Calculated properties

compound, system, method, remark, E_ads for reactive adsorption from the gas phase (negative if exothermic) [eV]
nitrogen adatom on silicon (110) whose top-layer atoms each carry one hydrogen atom, "coverage 0.80 per nm², reacted: NH (with H from the surface, on Si)", RPBE-D3//r2SCAN+rVV10, not checked against measurements; other products may be lower, -4.39
"MoCl5 adsorbed on hydroxylated wurtzite ZnO(10-10), with 3.0 terminal OH, 3.0 bridging OH and 3.0 H2O per nm²", "coverage 0.75 per nm², reacted: split into MoOCl4 (with O from the surface, unbound) and Cl (on Zn), 1 Mo-Cl bond opened", HSE06-D3//r2SCAN+rVV10, not checked against measurements; other products may be lower, -3.53
"atomic N adsorbed on chlorinated rutile TiO2(110), with 2.6 terminal Cl and 2.6 bridging Cl per nm²", "coverage 0.87 per nm², reacted: NCl (with Cl from the surface, on Ti)", HSE06-D3//r2SCAN+rVV10, not checked against measurements; depends on the slab's thickness; other products may be lower, -1.83
"HCl adsorbed on GaN(0001), with H on three in four of the top Ga atoms", "coverage 0.95 per nm², reacted: split into Cl (on Ga) and H2 (with H from the surface, unbound), 1 Cl-H bond opened", HSE06-D3//r2SCAN+rVV10, not checked against measurements; the slab has an unscreened polarization field; other products may be lower, -1.46
clean RuO₂(110) with adsorbed HCl, "coverage 0.85 per nm², reacted: split into Cl (on Ru) and H (on O), 1 Cl-H bond opened", rev-vdW-DF2, the same calculation in r2SCAN+rVV10 missed its lab check, -2.09
"BCl₃ on the clean TiN(111) surface, Ti-terminated", "coverage 1.08 per nm², reacted: split into BCl (on Ti) and 2 × Cl (on Ti), 2 B-Cl bonds opened", vdW-DF2, the same calculation in r2SCAN+rVV10 missed its lab check; other products may be lower, -5.63
WCl₅(ads) on clean Rh(111), "coverage 1.01 per nm², reacted: split into WCl4 (on Rh) and Cl (on Rh), 1 W-Cl bond opened", r2SCAN+rVV10, this method missed its lab check; the clean slab may have lower forms; other products may be lower, -4.91
ClF₃ on Si-CH₃-terminated α-cristobalite SiO₂(101) (4.9 Si-CH₃ per nm²), "coverage 0.61 per nm², reacted: split into FCl (unbound), CH3F (with CH3 from the surface, unbound) and F (on Si), 2 Cl-F bonds opened", r2SCAN+rVV10, not checked against measurements; other products may be lower, -4.85
"SiCl4 adsorbed on bare Si0.5Ge0.5(100), with buckled dimers (p(2×2))", "coverage 0.82 per nm², reacted: split into SiCl3 (on Ge) and Cl (on Si), 1 Si-Cl bond opened", ωB97M-V//r2SCAN+rVV10, the same calculation in r2SCAN+rVV10 missed its lab check; one random arrangement of the alloy; other products may be lower, -2.44
WCl₆/(2×2)-O/Ru(0001) with a quarter monolayer of hcp-site O, "coverage 0.99 per nm², reacted: split into WCl4 (on O and Ru) and 2 × Cl (on Ru), 2 W-Cl bonds opened", rev-vdW-DF2, not checked against measurements, -5.45
AlMe2(OiPr) adsorbed on bare Ti(0001), "coverage 0.84 per nm², reacted: split into AlC2H5 (on Ti), H (on Ti) and C3H7O (on Ti), 1 Al-O and 1 C-H bonds opened", rev-vdW-DF2, "the same calculation in r2SCAN+rVV10 missed its lab check; the program warned about an electronic state; counts from the monomer, though the vapour can be largely dimers; other products may be lower", -5.19
H2S adsorbed on bare β-Ga2O3(010), "coverage 0.73 per nm², reacted: split into SH (on Ga) and H (on O), 1 S-H bond opened", rev-vdW-DF2//r2SCAN+rVV10, "not checked against measurements; the surface is metastable, as it has a lower form; other products may be lower", -2.46